Calculated properties

Formula	Space group	Method	Result
C22H22N4NiO4	P-1	r²SCAN+rVV10	N 2p orbital occupancy per atom 3.3; band center ε_2p − E_VBM of occupied N states -4.87 eV; H 1s orbital occupancy per atom 0.6; band center ε_1s − E_VBM of occupied H states -6.14 eV; Ni 3d orbital occupancy per atom 8.3; band center ε_3d − E_VBM of occupied Ni states -1.60 eV
Cu₁₂Hf	I4/mmm	r2SCAN	Hf 5d orbital occupancy per atom 3.1; hafnium 5d band centre (filled states only, Fermi level at zero) -2.80 eV; Cu 3d orbital occupancy per atom 9.8; copper 3d band centre (filled states only, Fermi level at zero) -3.20 eV
BaYSn	P4/nmm	r2SCAN	Sn 5p orbital occupancy per atom 3.8; tin 5p band centre (filled states only, Fermi level at zero) -1.63 eV
NiK₂Br₂Cl₄	I4/mmm	r²SCAN+U+rVV10	K 3p orbital occupancy per atom 6.0; band center ε_3p − E_VBM of occupied K states -11.96 eV; Ni 3d orbital occupancy per atom 8.3; band center ε_3d − E_VBM of occupied Ni states -3.75 eV; Br 4p orbital occupancy per atom 5.4; band center ε_4p − E_VBM of occupied Br states -1.64 eV
SnHfF₆	P2/c	r²SCAN+rVV10	Hf 5d orbital occupancy per atom 1.4; band center ε_5d − E_VBM of occupied Hf states -5.26 eV; Sn 5s orbital occupancy per atom 1.8; band center ε_5s − E_VBM of occupied Sn states -2.68 eV; Sn 5p orbital occupancy per atom 0.7; band center ε_5p − E_VBM of occupied Sn states -4.28 eV
PuB₂O₆	C2	r²SCAN+rVV10	Pu 6d orbital occupancy per atom 1.5; band center ε_6d − E_VBM of occupied Pu states -3.58 eV; Pu 5f orbital occupancy per atom 4.8; band center ε_5f − E_VBM of occupied Pu states -1.55 eV; B 2p orbital occupancy per atom 1.1; band center ε_2p − E_VBM of occupied B states -5.15 eV
Ca2Cu4Ga3	Cmce	r2SCAN	Cu 3d orbital occupancy per atom 9.7; copper 3d band centre (filled states only, Fermi level at zero) -3.31 eV; Ga 4s orbital occupancy per atom 1.4; gallium 4s band centre (filled states only, Fermi level at zero) -6.41 eV; Ga 4p orbital occupancy per atom 2.8; gallium 4p band centre (filled states only, Fermi level at zero) -2.78 eV
Cs4La3PaS8	R-3m	r²SCAN+rVV10	Cs 5p orbital occupancy per atom 6.0; cesium 5p band centre (filled states only, Fermi level at zero) -10.45 eV; La 5d orbital occupancy per atom 1.8; La 4f orbital occupancy per atom 0.2; lanthanum 4f band centre (filled states only, Fermi level at zero) -3.45 eV; Pa 6d orbital occupancy per atom 2.3
RaPb5S6	C2/m	r²SCAN+rVV10	Pb 6s orbital occupancy per atom 1.9; band center ε_6s − E_VBM of occupied Pb states -7.03 eV; Pb 6p orbital occupancy per atom 1.5; S 3p orbital occupancy per atom 4.8; band center ε_3p − E_VBM of occupied S states -2.15 eV
C15H8Co2MoO8	P-1	r²SCAN+rVV10	C 2p orbital occupancy per atom 2.5; band center ε_2p − E_VBM of occupied C states -5.51 eV; O 2p orbital occupancy per atom 4.4; band center ε_2p − E_VBM of occupied O states -6.51 eV
Zr₁₀GeBi₆	P3̄1m	r2SCAN	Zr 4d orbital occupancy per atom 3.2; zirconium 4d band centre (filled states only, Fermi level at zero) -2.05 eV; Ge 4s orbital occupancy per atom 1.3; germanium 4s band centre (filled states only, Fermi level at zero) -9.10 eV; Ge 4p orbital occupancy per atom 3.1; germanium 4p band centre (filled states only, Fermi level at zero) -2.80 eV
Ga₇Sr₈	P2₁3	r2SCAN	Ga 4s orbital occupancy per atom 1.4; gallium 4s band centre (filled states only, Fermi level at zero) -5.69 eV; Ga 4p orbital occupancy per atom 2.9; gallium 4p band centre (filled states only, Fermi level at zero) -1.70 eV